DFT results

We ran LDA+SOC on Fr2NaH3 [I4/mmm] and found that its volume is 24.0 Å³ per atom.